Calculated properties

crystal & symmetry & case & method & remark & result \\
\hline
Hf3Pt4Si4 & C2/m & - & DFT-HSE06 & - & D(E) averaged from about 0.4 eV below to about 0.4 eV above E_F 0.207 states/eV per atom \\
NbMo4 & I4/m & Hf substituting for Nb, 1 in 5 & DFT-r2SCAN & - & D(E) averaged from about 0.4 eV below to about 0.4 eV above E_F 0.515 states/eV per atom \\
Sr4Ni4Sn2SiGe5 & Cm & - & DFT (LDA) & - & D(E) averaged from about 0.4 eV below to about 0.4 eV above E_F 0.496 states/eV per atom \\
AgCu2Al4 & R-3m & V_Cu^× center, 28-atom supercell & DFT-HSE06 & - & D(E) averaged from about 0.4 eV below to about 0.4 eV above E_F 0.253 states/eV per atom \\
Mo5Cr3N8 & P3m1 & S substituting for N (site 7 of 8), 12.5% S & r²SCAN+rVV10 & - & D(E) averaged from about 0.4 eV below to about 0.4 eV above E_F 0.585 states/eV per atom \\
ZrMnFeP2 & I-4m2 & neutral P vacancy, 25-atom cell & DFT-r2SCAN & - & D(E) averaged from about 0.4 eV below to about 0.4 eV above E_F 0.600 states/eV per atom; spin polarization ratio near the Fermi energy -6.93 %; total spin magnetic moment of the cell 5.919 μB; maximum atom-resolved spin moment 2.574 μB \\
HfTa5W6 & C2/m & O_i^× center, 24-atom supercell & DFT-PBEsol & - & D(E) averaged from about 0.4 eV below to about 0.4 eV above E_F 0.677 states/eV per atom \\
thiospinel nickel cobalt sulphide & - & V_Ni^× center, 28-atom supercell & r²SCAN-L & - & D(E) averaged from about 0.4 eV below to about 0.4 eV above E_F 0.622 states/eV per atom \\
Ba3MgY3Se8 & R-3m & V_Y^× center, 30-atom supercell & HSE12s & - & D(E) averaged from about 0.4 eV below to about 0.4 eV above E_F 0.232 states/eV per atom \\
Rh5NiS8 & I-4m2 & neutral Ni-on-S antisite (next to 1 Ni and 3 Rh), 28-atom cell & DFT-PBEsol & doubtful: the cell isn't fully relaxed & D(E) averaged from about 0.4 eV below to about 0.4 eV above E_F 0.714 states/eV per atom \\
Au2Cu3InSn6 & R-3 & Au_Cu^× center (next to 1 Au, 1 In and 6 Sn), 24-atom supercell & rev-vdW-DF2 & - & D(E) averaged from about 0.4 eV below to about 0.4 eV above E_F 0.376 states/eV per atom \\
NbMn4P2 & P42/mnm & (0 0 1) slab, 7.2 Å thick & HISS & - & D(E) averaged from about 0.4 eV below to about 0.4 eV above E_F 0.312 states/eV per atom \\